MgGeP2 [P-4m2], -1% uniaxial strain along [100] by hybrid DFT (HSE06) -> calculated lowest direct bandgap 1.093 eV, strain energy 0.892 meV per atom, longitudinal stress in uniaxial tension (+) or compression (−) -1.222 GPa; vs expt.: unstrained MgGeP2 (sphalerite, F-43m): band gap 2.0 eV